Within r²SCAN, the (0 0 1) surface plane of α-molybdenum monoboride (top layer B, then Mo) is found to have a surface energy σ of 2.90 J m-2.
The (0 1 0) surface plane of monoclinic Ti5VC3 (C2/m) (top layer 3 Ti, then Ti4V2C6) was studied in r²SCAN, where its surface energy σ equals 2.70 J m-2.
Within r²SCAN, the (1 1 0) surface plane of cubic Co3Ga (Fm-3m) (top layer Co3Ga, then Co3Ga) is found to have a surface energy σ of 1.90 J m-2.
The (1 0 1) surface plane of tetragonal TiGa2 (I41/amd) (top layer Ga, then Ga, Ga and Ti) was studied in r²SCAN, where its surface energy σ equals 1.66 J m-2.
The (10-11) surface plane of corundum-type vanadium trioxide (top layer O, then V, O and V) was studied in r²SCAN, where its surface energy σ equals 1.73 J m-2.
Within r2SCAN+U, the (111) surface of PrVO3 (P21/c) (ending in 4 O over O) is found to have a surface energy σ of 1.37 J m-2.
The (0 1 0) surface plane of monoclinic BaSc4Si5O17 (P21/m) (top layer half a layer of O, then ScO) was studied in r²SCAN, where its surface energy σ equals 1.43 J m-2.
Within r²SCAN, the (1 1 2) surface plane of tetragonal TiRh4Ga3 (P4/mmm) (top layer TiRh4Ga3, then TiRh4Ga3) is found to have a surface energy σ of 1.46 J m-2.